First-principles data

Calculations on Ag4CuAu3P4 [I-42m] with PBEsol yield a ρ_calc of 9.941 g cm⁻³, a mean NN distance of 2.489 Å, a unit-cell parameter a of 5.778 Å, a unit-cell edge length c of 12.11 Å and a mean distance d_avg of the 9 nearest atoms from the P site of 2.719 Å.